optB88-vdW//rev-vdW-DF2 predicts that SiBr3I adsorbed on Si-terminated hexagonal MoSi2(10-11) (remark: the same calculation in rev-vdW-DF2 missed its lab check on binding energies) has a Gibbs adsorption energy within the harmonic approximation at 200 °C and 10 Pa of 0.61 eV, a Gibbs adsorption energy within the harmonic approximation at 300 °C and 10 Pa of 0.88 eV and a Gibbs adsorption energy within the harmonic approximation at 400 °C and 10 Pa of 1.14 eV. RPBE//rev-vdW-DF2 predicts that HCHO/t-WSi<sub>2</sub>(112) (Si-terminated) (remark: the same calculation in rev-vdW-DF2 missed its lab check on binding energies) has a Gibbs adsorption energy within the harmonic approximation at 200 °C and 10 Pa of 0.07 eV, a Gibbs adsorption energy within the harmonic approximation at 300 °C and 10 Pa of 0.33 eV and a Gibbs adsorption energy within the harmonic approximation at 400 °C and 10 Pa of 0.59 eV. optB88-vdW//rev-vdW-DF2 gives AlH<sub>3</sub> adsorbate on Al<sub>3</sub>Ti(110), Al-terminated (remark: the same calculation in rev-vdW-DF2 missed its lab check on binding energies) a Gibbs adsorption energy within the harmonic approximation at 200 °C and 10 Pa of -0.63 eV, a Gibbs adsorption energy within the harmonic approximation at 300 °C and 10 Pa of -0.38 eV and a Gibbs adsorption energy within the harmonic approximation at 400 °C and 10 Pa of -0.14 eV. optB88-vdW//rev-vdW-DF2 gives AlClF<sub>2</sub> adsorbed on the Al/Ir termination of IrAl(110) (remark: the same calculation in rev-vdW-DF2 missed its lab check on binding energies) a Gibbs adsorption energy within the harmonic approximation at 200 °C and 10 Pa of -0.96 eV, a Gibbs adsorption energy within the harmonic approximation at 300 °C and 10 Pa of -0.69 eV and a Gibbs adsorption energy within the harmonic approximation at 400 °C and 10 Pa of -0.42 eV. r²SCAN+rVV10//rev-vdW-DF2 gives H<sub>2</sub>O adsorbate on TaSi<sub>2</sub>(10-12), Si-terminated (remark: the same calculation in rev-vdW-DF2 missed its lab check on binding energies) a Gibbs adsorption energy within the harmonic approximation at 200 °C and 10 Pa of 0.55 eV, a Gibbs adsorption energy within the harmonic approximation at 300 °C and 10 Pa of 0.77 eV and a Gibbs adsorption energy within the harmonic approximation at 400 °C and 10 Pa of 0.97 eV. optB88-vdW//rev-vdW-DF2 gives TiF<sub>3</sub> adspecies on the Si termination of C54 TiSi<sub>2</sub>(111) (remark: the same calculation in rev-vdW-DF2 missed its lab check on binding energies) a Gibbs adsorption energy within the harmonic approximation at 200 °C and 10 Pa of -0.53 eV, a Gibbs adsorption energy within the harmonic approximation at 300 °C and 10 Pa of -0.28 eV and a Gibbs adsorption energy within the harmonic approximation at 400 °C and 10 Pa of -0.04 eV. r²SCAN+rVV10//rev-vdW-DF2 gives W(C<sub>6</sub>H<sub>6</sub>)<sub>2</sub>_ads on tungsten (110) (remark: the same calculation in rev-vdW-DF2 missed its lab check on binding energies) a Gibbs adsorption energy within the harmonic approximation at 200 °C and 10 Pa of -1.10 eV, a Gibbs adsorption energy within the harmonic approximation at 300 °C and 10 Pa of -0.86 eV and a Gibbs adsorption energy within the harmonic approximation at 400 °C and 10 Pa of -0.61 eV. optB88-vdW//rev-vdW-DF2 gives HN(CH3)2 adsorbed on Ru(10-11) (remark: the same calculation in rev-vdW-DF2 missed its lab check on binding energies) a Gibbs adsorption energy within the harmonic approximation at 200 °C and 10 Pa of -0.26 eV, a Gibbs adsorption energy within the harmonic approximation at 300 °C and 10 Pa of -0.01 eV and a Gibbs adsorption energy within the harmonic approximation at 400 °C and 10 Pa of 0.23 eV. RPBE//rev-vdW-DF2 predicts that AlH<sub>2</sub>(N(CH<sub>3</sub>)<sub>2</sub>) surface species on Al-terminated RuAl(100) (remark: the same calculation in rev-vdW-DF2 missed its lab check on binding energies) has a Gibbs adsorption energy within the harmonic approximation at 200 °C and 10 Pa of -0.38 eV, a Gibbs adsorption energy within the harmonic approximation at 300 °C and 10 Pa of -0.10 eV and a Gibbs adsorption energy within the harmonic approximation at 400 °C and 10 Pa of 0.19 eV. r²SCAN+rVV10//rev-vdW-DF2 gives CHCCHCO_ads on cobalt (0001) (remark: the same calculation in rev-vdW-DF2 missed its lab check on binding energies) a Gibbs adsorption energy within the harmonic approximation at 200 °C and 10 Pa of -2.52 eV, a Gibbs adsorption energy within the harmonic approximation at 300 °C and 10 Pa of -2.21 eV and a Gibbs adsorption energy within the harmonic approximation at 400 °C and 10 Pa of -1.89 eV. optB88-vdW//rev-vdW-DF2 gives HMe-amd adsorbed on Al/Sc-terminated Al3Sc(111) (HMe-amd: N,N'-dimethylacetamidine) (remark: the same calculation in rev-vdW-DF2 missed its lab check on binding energies) a Gibbs adsorption energy within the harmonic approximation at 200 °C and 10 Pa of -0.28 eV, a Gibbs adsorption energy within the harmonic approximation at 300 °C and 10 Pa of 0.03 eV and a Gibbs adsorption energy within the harmonic approximation at 400 °C and 10 Pa of 0.34 eV. RPBE//rev-vdW-DF2 gives C<sub>2</sub>H<sub>2</sub>_ads on molybdenum (111) (remark: the same calculation in rev-vdW-DF2 missed its lab check on binding energies) a Gibbs adsorption energy within the harmonic approximation at 200 °C and 10 Pa of -1.40 eV, a Gibbs adsorption energy within the harmonic approximation at 300 °C and 10 Pa of -1.14 eV and a Gibbs adsorption energy within the harmonic approximation at 400 °C and 10 Pa of -0.88 eV. optB88-vdW//rev-vdW-DF2 predicts that SiCl<sub>2</sub>F<sub>2</sub> adsorbate on CoSi<sub>2</sub>(111), Si-terminated (remark: the same calculation in rev-vdW-DF2 missed its lab check on binding energies) has a Gibbs adsorption energy within the harmonic approximation at 200 °C and 10 Pa of 0.79 eV, a Gibbs adsorption energy within the harmonic approximation at 300 °C and 10 Pa of 1.02 eV and a Gibbs adsorption energy within the harmonic approximation at 400 °C and 10 Pa of 1.26 eV. r²SCAN+rVV10//rev-vdW-DF2 predicts that CO<sub>2</sub>_ads on rhodium (211) (remark: the same calculation in rev-vdW-DF2 missed its lab check on binding energies; the slab's lower magnetic state isn't used) has a Gibbs adsorption energy within the harmonic approximation at 200 °C and 10 Pa of 0.13 eV, a Gibbs adsorption energy within the harmonic approximation at 300 °C and 10 Pa of 0.38 eV and a Gibbs adsorption energy within the harmonic approximation at 400 °C and 10 Pa of 0.63 eV. r²SCAN+rVV10//rev-vdW-DF2 predicts that Hdmap adsorbed on Ni-terminated δ-Ni2Si(100) (axes b < a < c) (Hdmap: 1-dimethylamino-2-propanol) (remark: the same calculation in rev-vdW-DF2 missed its lab check on binding energies) has a Gibbs adsorption energy within the harmonic approximation at 200 °C and 10 Pa of -0.62 eV, a Gibbs adsorption energy within the harmonic approximation at 300 °C and 10 Pa of -0.33 eV and a Gibbs adsorption energy within the harmonic approximation at 400 °C and 10 Pa of -0.04 eV. rev-vdW-DF2 gives cyclo[CH<sub>2</sub>CH<sub>2</sub>CH<sub>2</sub>CH<sub>2</sub>CH<sub>2</sub>CH<sub>2</sub>CH<sub>2</sub>CH<sub>2</sub>](ads) on Ir(211) (remark: this method missed its lab check on binding energies) a Gibbs adsorption energy within the harmonic approximation at 200 °C and 10 Pa of 0.22 eV, a Gibbs adsorption energy within the harmonic approximation at 300 °C and 10 Pa of 0.48 eV and a Gibbs adsorption energy within the harmonic approximation at 400 °C and 10 Pa of 0.74 eV. r²SCAN+rVV10//rev-vdW-DF2 gives HN(CH<sub>3</sub>)<sub>2</sub> adsorbed on the Hf/N termination of HfN(100) (remark: the same calculation in rev-vdW-DF2 missed its lab check on binding energies; the program warned about an electronic state) a Gibbs adsorption energy within the harmonic approximation at 200 °C and 10 Pa of -0.08 eV, a Gibbs adsorption energy within the harmonic approximation at 300 °C and 10 Pa of 0.17 eV and a Gibbs adsorption energy within the harmonic approximation at 400 °C and 10 Pa of 0.42 eV. optB88-vdW//rev-vdW-DF2 gives O<sub>2</sub> adsorbate on Mo<sub>5</sub>Si<sub>3</sub>(110), Si-terminated (remark: the same calculation in rev-vdW-DF2 missed its lab check on binding energies; some starts fell apart, so it may be short-lived) a Gibbs adsorption energy within the harmonic approximation at 200 °C and 10 Pa of -1.65 eV, a Gibbs adsorption energy within the harmonic approximation at 300 °C and 10 Pa of -1.41 eV and a Gibbs adsorption energy within the harmonic approximation at 400 °C and 10 Pa of -1.16 eV. rev-vdW-DF2 gives Al(C2H5)2Cl adsorbed on Al/Rh-terminated RhAl(110) (remark: this method missed its lab check on binding energies) a Gibbs adsorption energy within the harmonic approximation at 200 °C and 10 Pa of -0.34 eV, a Gibbs adsorption energy within the harmonic approximation at 300 °C and 10 Pa of -0.05 eV and a Gibbs adsorption energy within the harmonic approximation at 400 °C and 10 Pa of 0.24 eV. r²SCAN+rVV10//rev-vdW-DF2 gives CH<sub>3</sub>C(O)CHCCH<sub>2</sub> adsorbate on NiSi<sub>2</sub>(111), Si-terminated (remark: the same calculation in rev-vdW-DF2 missed its lab check on binding energies) a Gibbs adsorption energy within the harmonic approximation at 200 °C and 10 Pa of -1.59 eV, a Gibbs adsorption energy within the harmonic approximation at 300 °C and 10 Pa of -1.26 eV and a Gibbs adsorption energy within the harmonic approximation at 400 °C and 10 Pa of -0.94 eV. optB88-vdW//rev-vdW-DF2 gives CH<sub>3</sub> adsorbed on Si-terminated PtSi(011) (axes b < a < c) (remark: the same calculation in rev-vdW-DF2 missed its lab check on binding energies) a Gibbs adsorption energy within the harmonic approximation at 200 °C and 10 Pa of -1.75 eV, a Gibbs adsorption energy within the harmonic approximation at 300 °C and 10 Pa of -1.51 eV and a Gibbs adsorption energy within the harmonic approximation at 400 °C and 10 Pa of -1.28 eV. optB88-vdW//rev-vdW-DF2 predicts that TiCpCl3 adsorbed on N/Ti-terminated TiN(100) (remark: the same calculation in rev-vdW-DF2 missed its lab check on binding energies) has a Gibbs adsorption energy within the harmonic approximation at 200 °C and 10 Pa of -0.85 eV, a Gibbs adsorption energy within the harmonic approximation at 300 °C and 10 Pa of -0.58 eV and a Gibbs adsorption energy within the harmonic approximation at 400 °C and 10 Pa of -0.32 eV. r²SCAN+rVV10//rev-vdW-DF2 gives C<sub>2</sub>H<sub>2</sub> adsorbed on Al-terminated theta-CuAl<sub>2</sub>(001) (remark: the same calculation in rev-vdW-DF2 missed its lab check on binding energies) a Gibbs adsorption energy within the harmonic approximation at 200 °C and 10 Pa of -1.24 eV, a Gibbs adsorption energy within the harmonic approximation at 300 °C and 10 Pa of -0.99 eV and a Gibbs adsorption energy within the harmonic approximation at 400 °C and 10 Pa of -0.74 eV. r²SCAN+rVV10//rev-vdW-DF2 gives CH<sub>3</sub>CH<sub>2</sub>CH<sub>3</sub> adsorbate on Al<sub>3</sub>Ta(110), Al-terminated (remark: the same calculation in rev-vdW-DF2 missed its lab check on binding energies) a Gibbs adsorption energy within the harmonic approximation at 200 °C and 10 Pa of 0.77 eV, a Gibbs adsorption energy within the harmonic approximation at 300 °C and 10 Pa of 0.98 eV and a Gibbs adsorption energy within the harmonic approximation at 400 °C and 10 Pa of 1.18 eV.